reaction MoHCp(CO)3* → MoHCp(CO)2* + CO* on Mo(110) precovered with 9.1 CO per nm², slab area 1.75 × 10⁻¹⁴ cm² per cell by RPBE//rev-vdW-DF2 (remark: the saddle has no imaginary mode on a rigid slab; any barrier to entering the layer is left out) → apparent activation barrier, referenced to the gas-phase reactant -0.39 eV